Crystal & Space group & Method & one-shot GW band gap [eV] \\
\hline
K2CdSiS4 & C2 & G0W0@r²SCAN & 4.50 \\
hexagonal Cs3Te2S & P-62m & G0W0@r²SCAN & 2.44 \\